α-cristobalite SiO2(101) with 4.9 single silanols per nm², reaction O-AlBr2* + H2O → O-AlBr(OH)* + HBr (co-reactant's ligand exchange; following O-H* + AlBr3 → O-AlBr2* + HBr; the grafted Al is bonded to one O and one OH of the surface), 1.63 nm² cell by rev-vdW-DF2//r2SCAN+rVV10 (remark: not checked against measurements; includes a rearrangement of the surface) => reactant adsorption energy (negative if bound) -0.99 eV